DFT results

Crystal  Space group  Case  Functional  Remark  Total (electronic + ionic) dielectric constant  expt.
HfS$_2$ (hafnium(IV) sulfide)  P6$_3$mc, No. 186  -  PBE+D3(BJ)  -  30.1  HfS2 (P-3m1): static permittivity 23.1 (in the basal plane, infrared reflectivity)
GaAl$_2$P$_3$  P3m1, No. 156  -  DFT-PBE  -  11.2  -
WMoS$_2$Se$_2$  P-6m2, No. 187  -0.75% uniaxial deformation along [1-100]  PBE+D3(BJ)  doubtful  13.3  -
alpha-quartz silicon(IV) oxide  -  -  PBEsol+D3(BJ)-ATM  -  4.8  static permittivity 4.49 (quartz, 293 K)
ordered AlAs$_{0.5}$Sb$_{0.5}$  Pmn2$_1$, No. 31  -  DFT-PBEsol  doubtful  12.9  -
demicheleite-(Cl) (BiSCl)  Pnma  -  PBE+D3(BJ)  -  34.6  -
SnPtS$_4$  P3m1, No. 156  under biaxial strain of +1.6% in the (0001) plane  r2SCAN+D3(BJ)  -  13.5  -
GeC (germanium carbide)  P3m1, No. 156  under biaxial strain of -3% in the (0001) plane  DFT-PBEsol  -  10.7  -